Calculated properties

As₂Te₂Se (space group No. 4) (temperature: 300) was studied in Boltzmann equation in r²SCAN+rVV10, where its mean lattice thermal conductivity at 300 K by the Boltzmann equation in r2SCAN equals 0.64 W/(m K), its lattice thermal conductivity in its worst direction at 300 K by the Boltzmann equation in r2SCAN equals 0.42 W/(m K), its ratio of the best direction's lattice thermal conductivity to the worst's at 300 K by the Boltzmann equation in r2SCAN equals 2.08, its mean width of the phonons, as a share of their frequency, at 300 K by the Boltzmann equation in r2SCAN equals 2.00 % and its share of the lattice thermal conductivity that is tunnelling between modes at 300 K by the Boltzmann equation in r2SCAN equals 15.16 %.

Within Boltzmann equation in r²SCAN, delafossite CuGaO2 (space group R-3m) (temperature: 300) is found to have a mean lattice thermal conductivity at 300 K by the Boltzmann equation in r2SCAN of 29.63 W/(m K), a lattice thermal conductivity in r2SCAN at 300 K in the worst direction of 23.0 W/(m K), a ratio of the best direction's lattice thermal conductivity to the worst's at 300 K by the Boltzmann equation in r2SCAN of 1.86, a mean width of the phonons, as a share of their frequency, at 300 K by the Boltzmann equation in r2SCAN of 1.65 % and a share of the lattice thermal conductivity that is tunnelling between modes at 300 K by the Boltzmann equation in r2SCAN of 0.48 %.

GaAlP₂ (space group No. 115) (temperature: 300, grain: 20) was studied in Boltzmann equation in r²SCAN, where its mean lattice thermal conductivity at 300 K by the Boltzmann equation in r2SCAN equals 52.27 W/(m K), its lattice thermal conductivity in its worst direction at 300 K by the Boltzmann equation in r2SCAN equals 42.55 W/(m K), its ratio of the best direction's lattice thermal conductivity to the worst's at 300 K by the Boltzmann equation in r2SCAN equals 1.34, its mean width of the phonons, as a share of their frequency, at 300 K by the Boltzmann equation in r2SCAN equals 0.44 %, its share of the lattice thermal conductivity that is tunnelling between modes at 300 K by the Boltzmann equation in r2SCAN equals 0.12 % and its mean lattice thermal conductivity in r2SCAN at 300 K in grains of 20 nm equals 7.5 W/(m K).

theta-Al₂O₃ (temperature: 300) was studied in Boltzmann equation in r²SCAN, where its mean lattice thermal conductivity at 300 K by the Boltzmann equation in r2SCAN equals 37.89 W/(m K), its lattice thermal conductivity in its worst direction at 300 K by the Boltzmann equation in r2SCAN equals 28.21 W/(m K), its ratio of the best direction's lattice thermal conductivity to the worst's at 300 K by the Boltzmann equation in r2SCAN equals 1.76, its mean width of the phonons, as a share of their frequency, at 300 K by the Boltzmann equation in r2SCAN equals 0.71 % and its share of the lattice thermal conductivity that is tunnelling between modes at 300 K by the Boltzmann equation in r2SCAN equals 1.17 %. Experiment gives Al2O3 (corundum (sapphire), R-3c) a thermal conductivity of 36 W/(m K) (298 K).

rutile SnO₂ (space group No. 136) (temperature: 300, grain: 20) was studied in Boltzmann equation in r²SCAN, where its mean lattice thermal conductivity at 300 K by the Boltzmann equation in r2SCAN equals 46.12 W/(m K), its lattice thermal conductivity in its worst direction at 300 K by the Boltzmann equation in r2SCAN equals 39.24 W/(m K), its ratio of the best direction's lattice thermal conductivity to the worst's at 300 K by the Boltzmann equation in r2SCAN equals 1.53, its mean width of the phonons, as a share of their frequency, at 300 K by the Boltzmann equation in r2SCAN equals 0.67 %, its share of the lattice thermal conductivity that is tunnelling between modes at 300 K by the Boltzmann equation in r2SCAN equals 0.33 % and its mean lattice thermal conductivity in r2SCAN at 300 K in grains of 20 nm equals 12.1 W/(m K). In experiments on it, the thermal conductivity is 30.3 W/(m K) (ceramic, 311 K, 98% SnO2, bulk density 6.62 g/cm3).

Within Boltzmann equation in r²SCAN, NaAg3Ni2O6 (space group R-3c) (temperature: 300) is found to have a mean lattice thermal conductivity at 300 K by the Boltzmann equation in r2SCAN of 14.68 W/(m K), a lattice thermal conductivity in its worst direction at 300 K by the Boltzmann equation in r2SCAN of 14.34 W/(m K), a ratio of the best direction's lattice thermal conductivity to the worst's at 300 K by the Boltzmann equation in r2SCAN of 1.07, a mean width of the phonons, as a share of their frequency, at 300 K by the Boltzmann equation in r2SCAN of 0.82 % and a share of the lattice thermal conductivity that is tunnelling between modes at 300 K by the Boltzmann equation in r2SCAN of 3.14 %.

Within Boltzmann equation in r²SCAN, Ag2MgGeSe4 (space group I-42m) (temperature: 300) is found to have a mean lattice thermal conductivity at 300 K by the Boltzmann equation in r2SCAN of 0.75 W/(m K), a lattice thermal conductivity in its worst direction at 300 K by the Boltzmann equation in r2SCAN of 0.56 W/(m K), a ratio of the best direction's lattice thermal conductivity to the worst's at 300 K by the Boltzmann equation in r2SCAN of 1.50, a mean width of the phonons, as a share of their frequency, at 300 K by the Boltzmann equation in r2SCAN of 7.32 % and a share of the lattice thermal conductivity that is tunnelling between modes at 300 K by the Boltzmann equation in r2SCAN of 21.02 %.

GeAsTe (space group No. 52) (temperature: 300) was studied in Boltzmann equation in r²SCAN+rVV10, where its mean lattice thermal conductivity at 300 K by the Boltzmann equation in r2SCAN equals 2.37 W/(m K), its lattice thermal conductivity in its worst direction at 300 K by the Boltzmann equation in r2SCAN equals 0.54 W/(m K), its ratio of the best direction's lattice thermal conductivity to the worst's at 300 K by the Boltzmann equation in r2SCAN equals 6.15, its mean width of the phonons, as a share of their frequency, at 300 K by the Boltzmann equation in r2SCAN equals 0.84 % and its share of the lattice thermal conductivity that is tunnelling between modes at 300 K by the Boltzmann equation in r2SCAN equals 3.51 %.

MgAl2SiN4 (space group Pmn21) (temperature: 300) was studied in Boltzmann equation in r²SCAN, where its mean lattice thermal conductivity at 300 K by the Boltzmann equation in r2SCAN equals 101.88 W/(m K), its lattice thermal conductivity in r2SCAN at 300 K in the worst direction equals 98.4 W/(m K), its ratio of the best direction's lattice thermal conductivity to the worst's at 300 K by the Boltzmann equation in r2SCAN equals 1.08, its mean width of the phonons, as a share of their frequency, at 300 K by the Boltzmann equation in r2SCAN equals 0.30 % and its share of the lattice thermal conductivity that is tunnelling between modes at 300 K by the Boltzmann equation in r2SCAN equals 0.00 %.

Within Boltzmann equation in r²SCAN, CoBO₃ (space group No. 167) (temperature: 300) is found to have a mean lattice thermal conductivity at 300 K by the Boltzmann equation in r2SCAN of 68.52 W/(m K), a lattice thermal conductivity in r2SCAN at 300 K in the worst direction of 64.5 W/(m K), a ratio of the best direction's lattice thermal conductivity to the worst's at 300 K by the Boltzmann equation in r2SCAN of 1.09, a mean width of the phonons, as a share of their frequency, at 300 K by the Boltzmann equation in r2SCAN of 0.50 % and a share of the lattice thermal conductivity that is tunnelling between modes at 300 K by the Boltzmann equation in r2SCAN of 0.00 %.

Within Boltzmann equation in r²SCAN, BeGaNS (space group R3m) (temperature: 300, grain: 20) is found to have a mean lattice thermal conductivity at 300 K by the Boltzmann equation in r2SCAN of 71.61 W/(m K), a lattice thermal conductivity in its worst direction at 300 K by the Boltzmann equation in r2SCAN of 33.89 W/(m K), a ratio of the best direction's lattice thermal conductivity to the worst's at 300 K by the Boltzmann equation in r2SCAN of 2.67, a mean width of the phonons, as a share of their frequency, at 300 K by the Boltzmann equation in r2SCAN of 0.30 %, a share of the lattice thermal conductivity that is tunnelling between modes at 300 K by the Boltzmann equation in r2SCAN of 0.57 % and a mean lattice thermal conductivity in r2SCAN at 300 K in grains of 20 nm of 12.69 W/(m K).

Within Boltzmann equation in r²SCAN, Sr₃Mg₃Mn₂Pt₄O₁₈ (space group No. 12) (temperature: 300) (remark: without scattering by spins) is found to have a mean lattice thermal conductivity at 300 K by the Boltzmann equation in r2SCAN of 8.91 W/(m K), a lattice thermal conductivity in r2SCAN at 300 K in the worst direction of 2.59 W/(m K) and a ratio of the lattice thermal conductivity in r2SCAN at 300 K in the best direction to that in the worst of 4.7.